FeRuGa (Pm, no. 6) was studied in PET-OMat-S (machine-learned potential), where its energy of mixing from Fe2Ga and Ru2Ga in the Cmcm structure equals 27.73 meV/atom.